Calculated properties

| compound | space group | system | theory | remark | result |
|---|---|---|---|---|---|
| Ge | Fd$\bar{3}$m | oxygen at a substitutional germanium site at the extrinsic stacking fault on the (111) plane, charge 0, relative to its site in the bulk | r2SCAN (VASP) | not checked against measurements | site energy at 1.2 Å from the fault center (cubic stacking) -0.065 eV; relative energy of the site with local hexagonal stacking at a distance of 2.0 Å from the middle of the fault -0.055 eV; relative energy of the site with local hexagonal stacking at a distance of 4.5 Å from the middle of the fault -0.043 eV; site energy at 5.3 Å from the fault center (cubic stacking) -0.086 eV; site energy at 8.6 Å from the fault center (cubic stacking) -0.013 eV |
| SiC | F$\bar{4}$3m | substitutional Zr on the Si site at the (111) intrinsic stacking fault, charge 0, relative to its site in the bulk | PBEsol on rescaled r2SCAN geometries (VASP) | not checked against measurements | E$_{seg}$ (hexagonal stacking, 0.3 Å from the fault midplane toward the cation face) -0.164 eV; site energy at 2.2 Å from the fault center toward the anion face (hexagonal stacking) 0.018 eV; E$_{seg}$ (cubic stacking, 2.8 Å from the fault midplane toward the cation face) -0.182 eV |
| GaAs | F-43m | Fe on Ga's site at the extrinsic stacking fault on (111), charge 0, relative to its site in the bulk | HSE06 on r2SCAN geometries (VASP) | not checked against measurements | segregation energy E$_{seg}$ (negative if favorable) in locally cubic stacking, 1.2 Å from the fault center on the anion-face side -0.011 eV; E$_{seg}$ (hexagonal stacking, 2.0 Å from the fault midplane toward the cation face) -0.022 eV; site energy at 4.5 Å from the fault center toward the anion face (hexagonal stacking) -0.026 eV |